With r2SCAN on HSE06 geometries, we obtain for the complex formed by Ga at the Al position and a H interstitial in θ-Al2O3 (charge 0, spin 1/2, on the Al site with 4 O at a mean 1.77 Å, about C1 symmetry, nucleus: O with 2 Al at 1.75 to 1.82 Å and 1 Ga at 1.83 Å, 2.52 Å from the atom with the most spin) (remark: this charge is never the stable one; in a test radical the isotropic part was over 25% off the all-electron value) a ¹⁷O Fermi contact term of -43.2 MHz and a ¹⁷O anisotropic HFCC A_aniso (A∥ = A_iso + 2A_aniso) of -8.42 MHz. Calculations on the complex formed by Si at the Hf position and Ta at the Hf position in HfO2 (Pca21) (charge -2, spin 1/2, about C1 symmetry, nucleus: O with 1 Ta at 1.99 Å and 2 Hf at 2.05 to 2.15 Å, 1.99 Å from the atom with the most spin) with DD-PBE0 on HSE06 geometries (remark: the electron may be partly the host's own) yield a ¹⁷O Fermi contact term of 2.81 MHz, a ¹⁷O anisotropic HFCC A_aniso (A∥ = A_iso + 2A_aniso) of -2.75 MHz, a CQ(¹⁷O) of 1.79 MHz and a ∫(ρ↑ − ρ↓) dV over the atom's Voronoi cell of 0.028 electrons.